a-Si<sub>2</sub>N<sub>2</sub>O, reaction Si-N + HF → Si-F + H-N of one molecule with one Si-N bond, at one 1.75 Å bond picked as typical, with the attacked Si bonded to 4 N, and the leaving N to 3 Si at angles of 109° and 121° to the bond
functional: r2SCAN on r2SCAN+rVV10 geometries
remark: barely checked against measurements; a learned potential made the glass; probably about 0.2 eV too low, to judge by coupled cluster on molecules; the attacked bond doesn't fully break
transition-state energy relative to the gas-phase molecule and pristine glass: 1.68 eV
transition-state energy above the molecule's lowest state beside the bond: 1.92 eV

gaseous GaO, name: gallium monoxide
functional: ωB97X-D3(BJ)
Hirshfeld charge on Ga: 0.43 e
Hirshfeld charge on O: -0.43 e
Hirshfeld atomic spin population of gallium: 0.44
Hirshfeld atomic spin population of oxygen: 0.56

non-crystalline HfO<sub>2</sub> with 6.7 surface OH groups per square nanometer, reaction RuCpEt(CO)2 → Ru(C5H5)(CO)2* + Et* (RuCpEt(CO)2 = dicarbonyl(cyclopentadienyl)(ethyl)ruthenium), 1.19 nm² cell, gas at 10 Pa
functional: transition-state theory on rev-vdW-DF2//r2SCAN+rVV10
remark: this method missed its lab check on sticking probabilities; a lower path may exist; a structure isn't fully relaxed; one patch of a glass that a learned potential made; the product can fall back, so it assumes a further step that takes 1 s; the saddle may be that of another motion; with estimated vibrations
log10(r<sub>net</sub> / s⁻¹) per site at 150 °C, competing reactions neglected: -21.9
log10(r<sub>net</sub> / s⁻¹) per site at 250 °C, competing reactions neglected: -20.5
log10(r<sub>net</sub> / s⁻¹) per site at 350 °C, competing reactions neglected: -19.7
log10(r<sub>net</sub> / s⁻¹) per site at 450 °C, competing reactions neglected: -19.0

amorphous SiO2 with 4.1 OH per nm², etch step (*O)SiF3 + HF(g) + H2O(g) → *OH + H2O(g) + SiF4(g) (HF breaking the last Si-O back bond, with H2O as the proton's relay; once the site has reacted with 2 HF), at a site where one Si atom starts bonded to F at 1.56, F at 1.57, F at 1.57, O at 1.60 Å, 1.45 nm² cell
functional: r2SCAN+rVV10
remark: this method missed its lab check on barriers; a higher saddle may lie on the way; a lower path may exist; one patch of a glass that a learned potential made; one site of one small amorphous model; the saddle covers only a later part of the step; the saddle covers only part of the step; the surface is metastable, as it has a lower form
activation barrier relative to the adsorbed state: 0.71 eV
apparent activation barrier relative to the separated reactants: -0.52 eV
E<sub>a</sub>,rev (from the adsorbed products): 0.40 eV
overall activation energy with desorption included, taken as the largest climb from any state to a later one: 1.03 eV

bare Ru(0001) slab, surface Ru atom (bonded to 9 Ru, and to C and Ni of the adsorbate; 0.1 Å above the adsorbate-free surface's top heavy atom; one of 2 alike) beside the adsorbed product of the step Ni(CO)4 → Ni(CO)3* + CO*, coverage 0.99 per nm²
functional: r2SCAN on r2SCAN+rVV10 geometries
remark: the product may have lower forms
Bader atomic charge q(Ru) in the electronic ground state: 0.06 e
Bader charge on Ru in the core-hole state, including the charge of the hole: -0.24 e

clean TiN(100) surface, reaction MoCl5 → MoCl4* + Cl* at a full inhibitor layer of 1-hexyne (bound by BuCCH → C6H9* + ½ H2; 5.6 per nm²), less one molecule per cell,, 1.78 nm² cell
functional: r2SCAN+rVV10
remark: not checked against measurements; from a constrained structure, not a true saddle; the inhibitors move aside, over an unknown barrier; the top may be a constrained point on the way into the layer
ΔE<sub>TS</sub> (vs. separated reactants): -1.34 eV
TS energy on the inhibited surface relative to that on the uninhibited surface, each at its best site: 4.29 eV

wurtzite-structure AlN containing 8.33 at.% magnesium and 8.33 at.% silicon relative to total cations, (0001) film at +3% biaxial strain, one quasi-random Al40Mg4Si4N48 cell
functional: LDA
remark: the same calculation in r2SCAN+rVV10 missed its lab check
electromechanical coupling factor kt²: 18.9 %

4H-carborundum, P<sub>Si</sub>–C<sub>i</sub> complex, 4H polytype, charge -1, on the Si site with 4 C at 1.89 to 1.90 Å
functional: r²SCAN
remark: such values missed their lab check
C 1s XPS binding energy shift from the pristine host (initial-state approximation, one atom 0.8 Å away from the defect center): -1.35 eV
C 1s XPS binding energy shift from the pristine host (initial-state approximation, one atom 1.9 Å away from the defect center): -0.36 eV
C 1s XPS binding energy shift from the pristine host (initial-state approximation, one atom 2.1 Å away from the defect center): -1.12 eV
C 1s XPS binding energy shift from the pristine host (initial-state approximation, one atom 2.2 Å away from the defect center): 0.19 eV
C 1s XPS binding energy shift from the pristine host (initial-state approximation, one atom 2.3 Å away from the defect center): 0.23 eV
initial-state C 1s core-level binding-energy shift relative to the perfect crystal (single atom 3.2 Å from the defect center, lower value of the 2 inequivalent sites at that distance): -0.85 eV

transition state in the aqueous oxidation of the Si-Si bond of Si(OH)3-SiH3 (a cluster model of silicon) by Br2, 3 further explicit waters, etchant at 1 mol/L, one-step oxidation; at this point: 2 Si-Br bonds form, Si-Si breaks and Br-Br breaks
functional: B3LYP-D4/C-PCM
Si–Si distance to the leaving group: 2.540 angstrom
imaginary frequency magnitude: 156 cm-1
silicon–bromine separation along the forming bond: 3.022 angstrom
angle of the bond being formed to the leaving-group bond: 62 °

gas-phase dissociative electron attachment e⁻ + AlMe2(CH2SiMe3) → AlMe2 + CH2SiMe3⁻
functional: PBE0-D3(BJ)//ωB97X-D3(BJ)
remark: not checked against measurements
thermodynamic threshold energy at 0 K: 2.74 eV

the reaction SiCl3I* → SiCl3* + I* on Si-terminated TiSi(210) (axes b < c < a)
functional: harmonic transition-state theory on r2SCAN+rVV10//rev-vdW-DF2
remark: the same calculation in rev-vdW-DF2 missed its lab check on barriers
log10 of the forward rate constant in s⁻¹ at 200 °C: 10.0
log10 of the forward rate constant in s⁻¹ at 300 °C: 10.4
log10 of the forward rate constant in s⁻¹ at 400 °C: 10.7
log10 of the reverse reaction rate per site in s⁻¹ at unit coverages and 300 °C: -3.7
reactive sticking coefficient at 300 °C (log10): -0.1

Rh3Ga5 in P-1, r2SCAN structure, axes a < b < c
functional: HSE06 + Boltzmann transport with a constant relaxation time
remark: the same calculation in r2SCAN missed its lab check on Hall coefficients for a constant mean free path; a component's sign depends on the scattering that is assumed
orientation-averaged normal Hall coefficient at 295 K (low field, negative for n-type conduction): 35.3 ×10⁻¹⁰ m³/C

(110) RuAl with 1.0 F nm⁻² on its terrace, etch step *AlF + *F → AlF2(g) (the Al is an adatom, and takes F from the terrace), 1.00 nm² cell
functional: r2SCAN+rVV10
remark: r2SCAN+rVV10's magnetism here may be an artefact
ΔZPE‡: -0.01 eV

fluorite-type cobalt disilicide, C<sub>Si</sub> defect
functional: PBEsol
remark: it may have changed its form; not checked against measurements
change in defect formation energy at -2% biaxial strain in the (001) plane: -197 meV

B33 ZrPd, r2SCAN structure, axes a < c < b
functional: LAK
remark: the lattice has imaginary phonons at 295 K in one or more functionals
ballistic-limit conductance per cross-sectional area, current crossing the (111) plane: 0.445 ×10¹⁵ S/m²

HfZrO4 in Pc, Cu on Hf's site, polar orthorhombic phase, Hf and Zr in alternate (001) planes, charge +1, spin 2, about C1 symmetry, nucleus: Zr with 7 O at 2.04 to 2.30 Å, 3.62 Å from the atom with the most spin
functional: DD-PBE0 on HSE06 geometries
remark: hardly checked against measurements for such a metal; this charge is never the stable one; a lower, rearranged state exists; the isotropic part lacks core polarization
axial hyperfine parameter b of ⁹¹Zr (defined by A∥ = a + 2b): -0.75 MHz

gas-phase dissociative ionization e⁻ + Zn(CH2SiMe3)Cl → Zn(CH2SiMe3)⁺ + Cl + 2 e⁻
functional: r2SCAN-D4//ωB97X-D3(BJ)
remark: not checked against measurements
thermodynamic threshold energy at 0 K: 11.60 eV

extra Ca atom in organosilicate glass (SiCOH) with one methyl group to each Si, charge +1, Fermi level at mid-gap, mean over cells' lowest sites
functional: DD-PBE0 on r2SCAN geometries
remark: not checked against measurements; the glass is a bond-switching model
solution energy referenced to the isolated Ca atom: -1.92 eV

amorphous In-Zn-O with In:Zn = 1:3, O atom (bonded to 2 In and 2 Zn; 2.75 Å from the defect) at an O vacancy (charge +2; the missing O was bonded to 2 In and 1 Zn; nearest metals In at 2.3 Å, Zn at 2.3 Å, In at 2.7 Å, Zn at 2.8 Å and Zn at 2.9 Å)
functional: r²SCAN
remark: such values missed their lab check; a learned potential made the glass
oxygen-17 quadrupolar coupling C_Q: -1.89 MHz
EFG asymmetry parameter η: 0.50

cubic germanium (Ge) in Fd-3m, no. 227, Hf_Ge at the (111) CTB, charge 0
functional: r2SCAN (VASP)
remark: not checked against measurements
E<sub>seg</sub> at the site nearest the fault plane, negative for binding: -0.136 eV
change in fault energy per 1% of sites, estimated for a dilute random solid solution: -4.3 mJ/m²

the bcc Mo(110) / one sheet of h-BN / bcc Mo(110) junction, listed from the bottom up, matched at 7:9:7 surface cells, strained by up to 1.3%, each crystal's close-packed rows turned from the last one's by 6° then 6°, taking the sheet's zigzag rows
functional: PBEsol + Landauer transport
remark: the same calculation in r2SCAN missed its lab check on sharp joins of pure metals; an idealized interface; a layer is distorted or partly rebuilt
RA product: 4.31 fΩ m²
mean electron reflectivity: 83.9 %
Landauer G/A: 0.1948 ×10¹⁵ S/m²

elemental silicon (Si), As<sub>i</sub> defect, charge 0, spin 1/2, about Cs symmetry, nucleus: Si with 4 Si at 2.31 to 2.38 Å, 2.83 Å from the atom with the most spin, mean of 2 alike
functional: DD-PBE0 on HSE06 geometries
remark: the isotropic part lacks core polarization
²⁹Si isotropic hyperfine coupling constant: -23.7 MHz
axial component b of the ²⁹Si hyperfine tensor (A∥ = a + 2b): -1.46 MHz

a Ge vacancy near the interface of SiO2 on relaxed Si0.75Ge0.25(001), 7.9 Å into the Si0.75Ge0.25 from interface 1, at a site bonded to 1 Ge + 3 Si, Fermi level at the VBM of Si0.75Ge0.25, against Ge
functional: HSE06
remark: one site in one model; not converged with the cell's size; not checked against measurements
E<sub>f</sub> (q = -2): 5.16 eV

gaseous AuCl(CO), name: carbonylchlorogold
functional: CCSD(T)//ωB97X-D3(BJ)
remark: not checked against measurements
VIE: 10.42 eV
adiabatic IE: 10.39 eV
EA_v: 0.38 eV
adiabatic electron affinity E<sub>ea</sub>: 0.79 eV
negative-ion vertical detachment energy: 1.74 eV

amorphous In-Zn oxide (In:Zn = 1:5), In atom (neighbours O at 2.13, 2.15, 2.18, 2.18, 2.22 and 2.24 Å; nearest metal Zn at 2.97 Å; 2.58 Å from the defect) at interstitial H (charge 0; as H on metal; nearest metals Zn at 1.7 Å, Zn at 2.2 Å, Zn at 2.6 Å, In at 2.6 Å and Zn at 2.6 Å)
functional: HSE06 on r2SCAN geometries
remark: a learned potential made the glass; this method's Ga and In couplings were 30 to 70% too small in two measured radicals; the isotropic part lacks core polarization; this form is never the stable one in HSE06
isotropic ¹¹⁵In HFCC: -65.5 MHz
smallest-magnitude eigenvalue of the In-115 hyperfine matrix: -63.0 MHz
¹¹⁵In hyperfine coupling tensor principal component (intermediate in magnitude): -65.3 MHz
principal ¹¹⁵In hyperfine coupling constant of greatest magnitude: -68.3 MHz

amorphous mixed oxide of indium, gallium and zinc in the atomic proportions 1:3:2, Zn atom (neighbours O at 2.00, 2.00, 2.04, 2.13 and 2.31 Å; nearest metal Ga at 2.92 Å), defect-free, quenched sample 1
functional: LAK ΔSCF on r2SCAN geometries
remark: not checked against measurements; a learned potential made the glass
Zn 2p binding energy relative to the average for zinc in the defect-free film: 0.04 eV

zinc-blende aluminum monophosphide in F-43m, no. 216, Y<sub>Al</sub> defect, with the pure elements as reservoirs
functional: rev-vdW-DF2 with HSE06 band edges
remark: not checked against measurements
midgap formation energy: 0.29 eV
thermodynamically stable charge state at E<sub>F</sub> = E<sub>VBM</sub> + E<sub>g</sub>/2: 0.00 e

a shorted capacitor of tetragonal (P4mm) PbTiO3 (001) between TiN(001) electrodes, 16 cation planes thick, ending in TiO2 below and PbO above, rock-salt TiN strained to fit the film, abrupt single-domain model, polarized away from the top interface, at the interface that the polarization points toward
functional: r2SCAN+rVV10
remark: not checked against measurements; the electrode is strained by up to 8.1%
area-normalised count of contacts from film oxygen to electrode titanium: 13.3 per nm²
minimum distance between O in the film and Ti in the electrode: 2.04 angstrom
mean interfacial bond length between film O and electrode Ti: 2.05 angstrom
area-normalised count of contacts from film titanium to electrode nitrogen: 6.6 per nm²
minimum distance between Ti in the film and N in the electrode: 2.11 angstrom
mean interfacial bond length between film Ti and electrode N: 2.11 angstrom

HfF<sub>4</sub> adsorbed on the clean W(110) surface, coverage 0.88 per nm², intact
functional: vdW-DF2
shortest Hf-W bond length between adsorbate and surface: 2.87 angstrom

wurtzite Ga0.75Sc0.25N with B on 2.08% of the cation sites, stress-free, one quasi-random Ga35Sc12BN48 cell
functional: HSE06
remark: not checked against measurements
electromechanical coupling factor kt²: 6.8 %

wurtzite ZnO in P63mc, Mo on Zn's site, in its lowest form at each charge
functional: r²SCAN
remark: not checked against measurements
lowest principal value of the defect elastic dipole, q = +3, Fermi energy at the valence-band maximum (expansion positive): 12.8 eV
middle of the three eigenvalues of the elastic dipole P, charge state q = +3, Fermi level pinned at the VBM, P > 0 for expansion: 19.3 eV
P<sub>1</sub> in the +3 charge state for E<sub>F</sub> = E<sub>v</sub> (elastic dipole principal values ordered P<sub>1</sub> ≥ P<sub>2</sub> ≥ P<sub>3</sub>, positive for dilatation of the crystal): 19.7 eV

Li atom inserted into amorphous Zn<sub>2</sub>SiO<sub>4</sub>, Fermi level at mid-gap
functional: PBEsol on r2SCAN geometries
remark: not checked against measurements; a learned potential made the glass
equilibrium charge state: 1 e